Simulation summary

With rev-vdW-DF2, we obtain for TiI4* → TiI3* + I* on N/Ti-terminated TiN(100) (remark: this method missed its lab check; an adsorbed state has a lower form, perhaps behind a barrier; DFT didn't follow the whole path) a reaction barrier measured from the adsorbed reactant of 0.03 eV.

With PBEsol on r2SCAN geometries, we obtain for the mean line of the regular Si atoms 3 to 5.5 Å from the metal in the amorphous SiO2 in a stack of amorphous SiO2 between TaN(001) electrodes with 4.0 more O per nm² (remark: one small model of the interface; the frozen core made Si's shifts 12% too large in test molecules) a standard deviation of the site-resolved initial-state Si 2p XPS shifts of 0.21 eV.

With r2SCAN on HSE06 geometries, we obtain for substitutional Ru on the Hf site (Ru_Hf) in monoclinic HfO2 (space group P21/c) (charge +2, spin 1, about C1 symmetry, nucleus: O with 1 Ru at 1.85 Å and 2 Hf at 2.25 to 2.26 Å, 1.85 Å from the atom with the most spin) a ¹⁷O quadrupolar coupling constant CQ of -5.38 MHz and an integrated spin magnetization in the atom's Voronoi volume of 0.176 electrons.

With r2SCAN-D4//ωB97X-D3(BJ), we obtain for the process AlHCl2(g) + e⁻ → AlCl2(g) + H⁺(g) + 2e⁻ (remark: not checked against measurements) a thermodynamic threshold energy at 0 K of 16.99 eV.

Calculations on Fe on Zn's site in wurtzite ZnO (space group P63mc) (charge +1, 5 unpaired electrons, no free-carrier scattering, 1e20 defects/cm³, averaged over directions) with PBEsol (partly with r2SCAN force constants) + T-matrix and Boltzmann transport (remark: the same calculation in r2SCAN missed its lab check on dopants that give free carriers; leaves out scattering by the defect's spin or reorientation) yield a κL (300 K, defect mass perturbation only) of 46.1 W/m·K.

With LAK on r2SCAN geometries, we obtain for an O atom (bonded to 2 In, 1 Ga and 1 Zn at 1.93 to 2.31 Å) in amorphous In-Ga-Zn oxide (In:Ga:Zn = 3:1:2) (defect-free, quenched sample 1) (remark: such values missed their lab check; a learned potential made the glass; the sign means little, as η is near 1) a nuclear quadrupole coupling constant C_Q of ¹⁷O of 4.23 MHz.

Calculations on Cu in an interstitial position (Cu_i) in zinc-blende Si0.5Ge0.5 (an ordered alloy, charge 0, spin 1/2, about Td symmetry, nucleus: Si with 4 Ge at 2.40 Å, 9.9 Å from the atom with the most spin, mean of 12 alike) with hybrid DFT (HSE06) (remark: probably depends on the cell's size; the isotropic part lacks core polarization) yield an isotropic hyperfine constant a(²⁹Si) of -4.07 MHz and an anisotropic ²⁹Si hyperfine constant b (A∥ = a + 2b) of -0.39 MHz.

With ωB97M-V//ωB97X-D3(BJ), we obtain for the gas-phase fragmentation [TiCl2(OH)2]⁺ → [TiCl2(OH)]⁺ + OH (remark: not checked against measurements) a ΔE of dissociation at 0 K of 2.34 eV.